Simulation summary

At the r2SCAN level, EuPdGa2 (space group #63) shows a maximum local magnetic moment of 6.77 μ_B, a magnetization of 1.03 T, an absolute DOS spin polarization at EF of 42 % and an energy gain of the FM state over the most stable alternative spin configuration of 8 meV per magnetic atom.